Computed values

When an O atom (bonded to 3 In; 3.67 Å from the defect) at interstitial H (charge +1; as a hydroxyl; nearest metals In at 2.3 Å, Ga at 2.4 Å, In at 2.5 Å, Ga at 2.6 Å and Ga at 2.9 Å) in a-InGaZnO$_{4}$ is calculated with r²SCAN (remark: not checked against measurements; a learned potential made the glass; without the cell's charged background, about 0.2 eV higher per unit of positive charge; with the core hole its sign may differ), the initial-state O 1s core-level binding energy shift relative to the O average in the defect-free film is -0.27 eV and the O 1s BE shift (initial state only, same atom, defective minus pristine) is 0.15 eV.